Simulation summary

According to PBE0-D3(BJ) on r2SCAN+rVV10 geometries, one triplet O2 molecule in amorphous SiO2 of low density (at one cell's bottleneck, in a ring of 8 Si and 8 O atoms, centred 2.37 Å from the nearest atom of the undisturbed glass, closest contact O to O 2.59 Å) (remark: not checked against measurements; the glass is a bond-switching model; the search can miss sites where the gas takes an electron or reacts) has a gas permeation barrier, taken as the maximum insertion energy along the easiest path through the glass with respect to the free gas of 0.43 eV and an Ea for diffusion (highest transition state on the easiest route through the glass vs. the most stable site) of 0.63 eV.
According to r2SCAN on r2SCAN+rVV10 geometries, one H2O molecule in H-free amorphous silicon oxycarbide with 9 at.% C (Si42C10O64 model) (bottleneck geometry for a single cell: centre to nearest atom of the empty glass 2.28 Å, ring composition 7 Si and 7 O, shortest guest–glass separation H···O 1.88 Å) (remark: not checked against measurements; the glass is a bond-switching model; for the intact gas, which may also react with the glass) has a gas permeation barrier, taken as the maximum insertion energy along the easiest path through the glass with respect to the free gas of 0.30 eV and an Ea for diffusion (highest transition state on the easiest route through the glass vs. the most stable site) of 0.98 eV.
According to r2SCAN on r2SCAN+rVV10 geometries, one H2O molecule in hydrogenated amorphous silicon carbon nitride (SiCN:H) with 39 at.% H (model composition Si36N22C28H54) (remark: not checked against measurements; the glass is a bond-switching model; for the intact gas, which may also react with the glass) has an energy barrier for permeation from the gas phase to the highest saddle point on the most favourable path through the glass, median across 5 simulation cells of 0.17 eV and a median of ETS − E_min for diffusion over 5 cells (TS: highest point of the easiest path through the glass, min: lowest-energy site) of 0.65 eV.
According to r2SCAN on r2SCAN+rVV10 geometries, one Ar atom in bridged organosilica glass (SiCOH) with 25% CH2 and 75% O bridges (simulated as Si32C16O48H32) (at the bottleneck window of one cell, a ring made up of 8 Si, 3 C and 5 O, centered 1.76 Å from the nearest atom of the guest-free glass, shortest contact r(Ar···H) = 2.32 Å) (remark: not checked against measurements; the glass is a bond-switching model) has a gas permeation barrier, taken as the maximum insertion energy along the easiest path through the glass with respect to the free gas of 0.77 eV and an Ea for diffusion (highest transition state on the easiest route through the glass vs. the most stable site) of 0.81 eV.
According to rev-vdW-DF2 on r2SCAN+rVV10 geometries, one H2 molecule in a-SiC:H (42 at.% H, Si40C44H60) (single-cell bottleneck, ring: 12 Si + 12 C, centre to nearest atom of unperturbed glass: 1.54 Å, shortest contact: H–H 1.50 Å) (remark: not checked against measurements; the glass is a bond-switching model) has a gas permeation barrier, taken as the maximum insertion energy along the easiest path through the glass with respect to the free gas of 0.89 eV and an Ea for diffusion (highest transition state on the easiest route through the glass vs. the most stable site) of 0.90 eV.
At the r2SCAN+rVV10 level, one H2O molecule in hydrogenated amorphous silicon, with 10% H (modelled as H12Si108) (at one cell's bottleneck, centred 0.65 Å from the nearest atom of the undisturbed glass, closest contact H to H 1.57 Å) (remark: not checked against measurements; a learned potential made the glass; for the intact gas, which may also react with the glass; what the saddle joins is unconfirmed) shows a gas permeation barrier, taken as the maximum insertion energy along the easiest path through the glass with respect to the free gas of 1.35 eV, an Ea for diffusion (highest transition state on the easiest route through the glass vs. the most stable site) of 1.56 eV and a change in the permeation barrier due to zero-point motion of 0.06 eV.
According to PBE0-D3(BJ) on r2SCAN+rVV10 geometries, one N2 molecule in HfO2 glass (at one supercell's bottleneck, with a closest N–O contact of 1.74 Å and its centre 1.68 Å from the nearest atom of the empty host) (remark: not checked against measurements; a learned potential made the glass; for the intact gas, which may also react with the glass; the gas reacts beyond the saddle; the gas is partly an ion, which semilocal DFT favours; a lower path may be missing) has a gas permeation barrier, taken as the maximum insertion energy along the easiest path through the glass with respect to the free gas of 5.20 eV and an Ea for diffusion (highest transition state on the easiest route through the glass vs. the most stable site) of 4.61 eV.
According to r2SCAN+rVV10, one CO molecule in porous carbon-doped oxide (SiCOH) with a methyl-to-silicon ratio of 2:3 (Si27C18O45H54 supercell) (at one supercell's bottleneck, with a closest C–H contact of 2.95 Å and its centre 3.24 Å from the nearest atom of the empty host) (remark: not checked against measurements; the glass is a bond-switching model; what the saddle joins is unconfirmed; a lower path may be missing; the top is approximate, as no saddle converged) has a gas permeation barrier, taken as the maximum insertion energy along the easiest path through the glass with respect to the free gas of -0.15 eV, an Ea for diffusion (highest transition state on the easiest route through the glass vs. the most stable site) of 0.08 eV and a change in the permeation barrier due to zero-point motion of 0.01 eV.
At the r2SCAN on r2SCAN+rVV10 geometries level, one CH4 molecule in Si32P4O74 supercell representing PSG with Si/P = 8 (at one supercell's bottleneck, with a closest H–O contact of 2.08 Å and its centre 2.08 Å from the nearest atom of the empty host) (remark: not checked against measurements; the glass is a bond-switching model) shows a gas permeation barrier, taken as the maximum insertion energy along the easiest path through the glass with respect to the free gas of 1.42 eV and an Ea for diffusion (highest transition state on the easiest route through the glass vs. the most stable site) of 1.51 eV.
According to rev-vdW-DF2 on r2SCAN+rVV10 geometries, one H2 molecule in TiO2 glass (bottleneck geometry for a single cell: centre to nearest atom of the empty glass 1.67 Å, ring composition 5 Ti and 5 O, shortest guest–glass separation H···O 2.03 Å) (remark: not checked against measurements; a learned potential made the glass; for the intact gas, which may also react with the glass) has a gas permeation barrier, taken as the maximum insertion energy along the easiest path through the glass with respect to the free gas of 1.28 eV and an Ea for diffusion (highest transition state on the easiest route through the glass vs. the most stable site) of 1.25 eV.
According to r2SCAN on r2SCAN+rVV10 geometries, one CO2 molecule in amorphous SiO2 network averaging 1/6 OH group per Si atom (model stoichiometry Si36O75H6) (at one supercell's bottleneck, with a closest O–H contact of 1.83 Å and its centre 2.14 Å from the nearest atom of the empty host) (remark: not checked against measurements; the glass is a bond-switching model; a lower path may be missing) has a gas permeation barrier, taken as the maximum insertion energy along the easiest path through the glass with respect to the free gas of 0.53 eV and an Ea for diffusion (highest transition state on the easiest route through the glass vs. the most stable site) of 0.83 eV.
At the rev-vdW-DF2 on r2SCAN+rVV10 geometries level, one HF molecule in amorphous organosilicate dielectric (SiCOH) containing one -CH3 group per silicon atom (simulated as Si22C22O33H66) (diffusion bottleneck in a single cell, its center 1.89 Å from the closest atom of the guest-free glass, closest contact d(H···H) = 2.02 Å) (remark: not checked against measurements; the glass is a bond-switching model; a lower path may be missing; the top is approximate, as no saddle converged) shows a gas permeation barrier, taken as the maximum insertion energy along the easiest path through the glass with respect to the free gas of -0.10 eV and an Ea for diffusion (highest transition state on the easiest route through the glass vs. the most stable site) of 0.42 eV.
At the r2SCAN+rVV10 level, one H2O molecule in Al2O3 glass (at one supercell's bottleneck, with a closest H–O contact of 1.87 Å and its centre 1.7 Å from the nearest atom of the empty host) (remark: not checked against measurements; a learned potential made the glass; for the intact gas, which may also react with the glass; the gas reacts beyond the saddle; a lower path may be missing) shows a gas permeation barrier, taken as the maximum insertion energy along the easiest path through the glass with respect to the free gas of 1.99 eV, an Ea for diffusion (highest transition state on the easiest route through the glass vs. the most stable site) of 3.22 eV and a change in the permeation barrier due to zero-point motion of 0.16 eV.
According to rev-vdW-DF2 on r2SCAN+rVV10 geometries, one CH4 molecule in borophosphosilicate glass with three B and two P to 14 Si (modelled as Si28B6P4O75) (at one cell's bottleneck, in a ring of 4 Si, 1 B, 2 P and 7 O atoms, centred 1.94 Å from the nearest atom of the undisturbed glass, closest contact H to O 2.14 Å) (remark: not checked against measurements; the glass is a bond-switching model) has a gas permeation barrier, taken as the maximum insertion energy along the easiest path through the glass with respect to the free gas of 2.12 eV and an Ea for diffusion (highest transition state on the easiest route through the glass vs. the most stable site) of 2.39 eV.
At the r2SCAN on r2SCAN+rVV10 geometries level, one H2 molecule in hydrogenated amorphous silicon carbon nitride (SiCN:H) with 21 at.% H (model composition Si46N32C26H28) (bottleneck in one amorphous cell, ringed by 8 Si, 4 C and 4 N atoms, centred 1.62 Å from the closest atom of the unperturbed matrix, shortest contact d(H–H) = 1.57 Å) (remark: not checked against measurements; the glass is a bond-switching model; for the intact gas, which may also react with the glass) shows a gas permeation barrier, taken as the maximum insertion energy along the easiest path through the glass with respect to the free gas of 0.68 eV and an Ea for diffusion (highest transition state on the easiest route through the glass vs. the most stable site) of 0.73 eV.
At the r2SCAN+rVV10 level, one Ne atom in hydrogenated a-C containing 36 atom % H (C96H54 supercell) (remark: not checked against measurements; the glass is a bond-switching model) shows an energy barrier for permeation from the gas phase to the highest saddle point on the most favourable path through the glass, median across 5 simulation cells of 0.77 eV, an E_top − E_gas for permeation, ZPE included (highest point of the easiest path through the glass above the free-gas level, 5-cell median) of 0.80 eV, a median of ETS − E_min for diffusion over 5 cells (TS: highest point of the easiest path through the glass, min: lowest-energy site) of 0.85 eV and a diffusion barrier height ΔE‡ + ΔZPE (highest point of the easiest path through the glass minus the lowest site, median of 5 cells) of 0.86 eV.
At the rev-vdW-DF2 on r2SCAN+rVV10 geometries level, one Ne atom in amorphous SiBCN with 8% H (modelled as Si28B24N54C8H10) (at one cell's bottleneck, in a ring of 7 Si, 2 B and 9 N atoms, centred 1.73 Å from the nearest atom of the undisturbed glass, closest contact Ne to H 1.84 Å) (remark: not checked against measurements; the glass is a bond-switching model; the top is approximate, as no saddle converged) shows a gas permeation barrier, taken as the maximum insertion energy along the easiest path through the glass with respect to the free gas of 0.24 eV and an Ea for diffusion (highest transition state on the easiest route through the glass vs. the most stable site) of 0.37 eV.
According to rev-vdW-DF2 on r2SCAN+rVV10 geometries, one HCl molecule in amorphous SiOCN with 11% H (modelled as Si40O40N18C10H14) (at one cell's bottleneck, in a ring of 9 Si, 2 C, 4 N and 3 O atoms, centred 1.8 Å from the nearest atom of the undisturbed glass, closest contact H to H 1.91 Å) (remark: not checked against measurements; the glass is a bond-switching model; for the intact gas, which may also react with the glass) has a gas permeation barrier, taken as the maximum insertion energy along the easiest path through the glass with respect to the free gas of 1.15 eV and an Ea for diffusion (highest transition state on the easiest route through the glass vs. the most stable site) of 1.71 eV.
According to rev-vdW-DF2 on r2SCAN+rVV10 geometries, one H2 molecule in SiN:H (amorphous, H content 20 at.%, model Si44N62H26) (remark: not checked against measurements; the glass is a bond-switching model) has an energy barrier for permeation from the gas phase to the highest saddle point on the most favourable path through the glass, median across 5 simulation cells of 0.94 eV and a median of ETS − E_min for diffusion over 5 cells (TS: highest point of the easiest path through the glass, min: lowest-energy site) of 0.90 eV.
According to rev-vdW-DF2 on r2SCAN+rVV10 geometries, one He atom in Al2SiO5 glass (at the migration bottleneck of one glass model, inside a ring with 4 Al, 2 Si and 6 O members, centred 1.73 Å from the nearest atom before gas insertion, tightest contact 2.11 Å from guest He to host O) (remark: not checked against measurements; a learned potential made the glass) has a gas permeation barrier, taken as the maximum insertion energy along the easiest path through the glass with respect to the free gas of 1.02 eV and an Ea for diffusion (highest transition state on the easiest route through the glass vs. the most stable site) of 1.02 eV.
According to r2SCAN+rVV10, one N2 molecule in amorphous Si4O5N2 (at one cell's bottleneck, in a ring of 7 Si, 3 N and 4 O atoms, centred 2.13 Å from the nearest atom of the undisturbed glass, closest contact N to O 2.53 Å) (remark: not checked against measurements; a learned potential made the glass) has a gas permeation barrier, taken as the maximum insertion energy along the easiest path through the glass with respect to the free gas of 1.14 eV, an Ea for diffusion (highest transition state on the easiest route through the glass vs. the most stable site) of 1.24 eV and a change in the permeation barrier due to zero-point motion of 0.06 eV.
According to rev-vdW-DF2 on r2SCAN+rVV10 geometries, one Ne atom in Si2N2O glass (at the bottleneck of one cell, ring of 5 Si, 4 N and 1 O atoms, centered 2.07 Å from the nearest atom of the unperturbed glass, shortest contact Ne–N 2.31 Å) (remark: not checked against measurements; a learned potential made the glass) has a gas permeation barrier, taken as the maximum insertion energy along the easiest path through the glass with respect to the free gas of 1.86 eV and an Ea for diffusion (highest transition state on the easiest route through the glass vs. the most stable site) of 1.79 eV.
According to PBE0-D3(BJ) on r2SCAN+rVV10 geometries, one H2O molecule in Ta2O5 glass (bottleneck geometry for a single cell: centre to nearest atom of the empty glass 0.98 Å, ring composition 6 Ta and 6 O, shortest guest–glass separation H···O 1.75 Å) (remark: not checked against measurements; a learned potential made the glass; bonds of the glass change; for the intact gas, which may also react with the glass; a lower path may be missing; the top is approximate, as no saddle converged) has a gas permeation barrier, taken as the maximum insertion energy along the easiest path through the glass with respect to the free gas of 0.77 eV and an Ea for diffusion (highest transition state on the easiest route through the glass vs. the most stable site) of 1.61 eV.
At the r2SCAN+rVV10 level, one Ne atom in carbon-doped oxide (SiCOH) with one CH3 for every three Si (amorphous Si30C10O55H30 model) (at one supercell's bottleneck, with a closest Ne–H contact of 2.25 Å and its centre 2.1 Å from the nearest atom of the empty host) (remark: not checked against measurements; the glass is a bond-switching model) shows a gas permeation barrier, taken as the maximum insertion energy along the easiest path through the glass with respect to the free gas of 0.09 eV, an Ea for diffusion (highest transition state on the easiest route through the glass vs. the most stable site) of 0.24 eV and a change in the permeation barrier due to zero-point motion of 0.02 eV.